* amorphous indium gallium zinc oxide with an atomic ratio of In:Ga:Zn = 4:2:3, O atom (bonded to 2 In and 2 Zn; 2.46 Å from the defect) at an O vacancy (charge 0; the missing O was bonded to 3 In and 1 Zn; nearest metals In at 1.7 Å, In at 2.1 Å, Zn at 2.4 Å, In at 2.7 Å and Zn at 3.1 Å): LAK on r2SCAN geometries (remark: such values missed their lab check; a learned potential made the glass; it may ionize in a larger cell) ¹⁷O QCC (C_Q) 3.54 MHz
* gas-phase ion-pair formation e⁻ + tBuCl → tBu⁺ + Cl⁻ + e⁻, parent molecule: tert-butyl chloride: PBE0-D3(BJ)//ωB97X-D3(BJ) (remark: not checked against measurements) 0 K thermochemical limit for the reaction 6.69 eV
* solution-phase reaction Br<sub>2</sub> + Al(OH)<sub>2</sub>(SbH<sub>2</sub>)(H<sub>2</sub>O) → SbH<sub>2</sub>Br + AlBr(OH)<sub>2</sub>(H<sub>2</sub>O) (solvent: water), undissociated molecules at 1 mol/L in pure water, no explicit solvent: r2SCAN-D4/SMD//B3LYP-D4 (remark: checked against only a few measurements) change in Gibbs energy on reaction at 25 °C -311.6 kJ mol⁻¹
* gaseous CH3Cl, name: chloromethane: ωB97M-V//ωB97X-D3(BJ) contribution of chlorine 3p atomic orbitals to the molecular orbital holding the excess electron in the dissociated anion 97 %, root-mean-square radius of the orbital occupied by the excess electron in the dissociated anion 1.3 angstrom
* amorphous InGaZnO4 of low density (5.53 g/cm³), O atom (bonded to 2 In and 1 Ga; 3.50 Å from the defect) at interstitial H (charge +1; as a hydroxyl; nearest metals Ga at 2.4 Å, Ga at 2.6 Å, Zn at 2.6 Å, Zn at 2.9 Å and Ga at 3.0 Å): DFT (r2SCAN) (remark: such values missed their lab check; a learned potential made the glass) ¹⁷O QCC (C_Q) 5.55 MHz, asymmetry η<sub>Q</sub> of the quadrupole coupling tensor 0.59
* rhombohedral HfO<sub>2</sub> (111) slab model (space group R3, No. 146, 5 cation layers, no substrate), indexed on a 5.1 × 5.1 × 5.1 Å cell, with 2 H2O taken up on each face per 44 Å² cell, faces named by its polarization as cut: r2SCAN+rVV10 (remark: not checked against measurements) parent bulk phase energy with the monoclinic (P21/c) bulk set to zero 189.1 meV per cation
* gas-phase dissociative ionization e⁻ + GeCl4(NHMe2) → GeCl4⁺ + HNMe2 + 2 e⁻: ωB97M-V//ωB97X-D3(BJ) (remark: not checked against measurements) 0 K thermochemical limit for the reaction 11.67 eV
* the gas-phase dissociative electron attachment e⁻ + TiF4(C2H4) → TiF3(C2H4)⁻ + F: PBE0-D3(BJ)//ωB97X-D3(BJ) (remark: not checked against measurements) 0 K thermochemical limit for the reaction 3.21 eV
* non-crystalline SiO<sub>2</sub> carrying 4.1 OH per nm² of surface, Si atom (in Cl4HOSi2; bonded to O, Cl and Si, and to O of the surface) of the adsorbed product of the step O-Si(SiCl3)Cl2* + H2O → O-Si(SiCl3)Cl(OH)* + HCl (earlier: Si2Cl6 binds at O-H and loses Cl as HCl; SiCl3 = trichlorosilyl), coverage 0.69 per nm²: r2SCAN ΔSCF on r2SCAN+rVV10 geometries (remark: not checked against measurements; one small patch, and a learned potential made the glass; the surface is metastable, as it has a lower form; the product may have lower forms) ΔBE(Si 2p3/2) vs. Si bonded to 3 Cl and Si in Si<sub>2</sub>Cl<sub>6</sub>(g) -1.12 eV, initial-state Si 2p3/2 CLS vs. Si with 3 Cl and one Si as nearest neighbors in Si<sub>2</sub>Cl<sub>6</sub> vapor -0.89 eV, ΔBE_final-state(Si 2p3/2) vs. Si bonded to 3 Cl and Si in Si<sub>2</sub>Cl<sub>6</sub>(g) -0.23 eV
* AlN(0001) having three Al–NH<sub>2</sub> and one Al–NH<sub>3</sub> per four top-layer Al atoms, with 6.0 Al–NH<sub>2</sub> per nm² then converted to Al–F, 1.00 nm² cell: rev-vdW-DF2//r2SCAN+rVV10 (remark: the polar slab has an unscreened field) vacuum-level shift ΔE<sub>vac</sub> from the unmodified surface, with the slab-interior potential as reference 0.90 eV
* otherwise bare Si(001)-(2×1) with one Ga atom immediately beneath the site, reaction Cl* + H* → HCl(g) (recombinative desorption) at the two atoms of one dimer (Si-Cl and Si-H), 2.36 nm² cell: HSE06-D3(BJ)//r2SCAN+rVV10 (remark: not checked against measurements) reaction energy with products at infinite separation 2.76 eV
* bare Mo(110), S atom (bonded to 2 H, and to 2 Mo of the surface) of intact adsorbed H2S, coverage 0.89 per nm²: r2SCAN on r2SCAN+rVV10 geometries (remark: at best metastable, as a reacted form is lower) ground-state q<sub>Bader</sub>(S) -0.22 e, atoms-in-molecules (AIM) charge on S with the core vacancy present and its charge counted -0.41 e, gain in QTAIM electron population of the adsorbate due to the core hole (exaggerates the charge transfer) 0.80